Computed values

r2SCAN ΔSCF on r2SCAN+rVV10 geometries gives a C atom (in C4H12NO3Si; bonded to 3 H and N) of the adsorbed product of the step O-SiMe2(NMe2)* + O3 → O-SiMe2(NMeCH2-OOOH)* (earlier: SiMe2(NMe2)2 binds at O-H and loses NMe2 as HNMe2) on silanol-terminated SiO2 (α-cristobalite, (101) face) with 4.9 single ≡Si–OH sites per nm² (coverage 0.61 per nm²) (remark: its lab check passed, but had no case like this; the product may have lower forms) a C 1s core ionization energy (relative to the vacuum level of the surface with no adsorbate, calibrated using one experimental peak) of 291.52 eV.
RPBE ΔSCF on r2SCAN+rVV10 geometries predicts that a C atom (in C2H6N; bonded to 3 H and N; one of 2 alike) of reacted Sn(NMe2)4 (split into C6H18N3Sn (on Ru) and C2H6N (on Ru)) on O-precovered Ru(0001) (0.25 ML, hcp sites, 2×2) (coverage 0.99 per nm²) (remark: its lab check passed, but had no case like this; other products may be lower) has a C 1s BE (vs. EF, one-point calibration to experiment) of 284.76 eV.
PBEsol ΔSCF on r2SCAN+rVV10 geometries predicts that a C atom (bonded to 2 H, O and C; one of 3 alike) of intact adsorbed (3-aminopropyl)triethoxysilane on HfO2(-111) (monoclinic, hydroxylated, 2.3 terminal OH nm⁻² + 2.3 bridging OH nm⁻²) (coverage 0.76 per nm²) (remark: its lab check passed, but had no case like this; partly dissociated, with a bond stretched by over 18%; a bond of the surface opens) has a C 1s core ionization energy (relative to the vacuum level of the surface with no adsorbate, calibrated using one experimental peak) of 291.22 eV.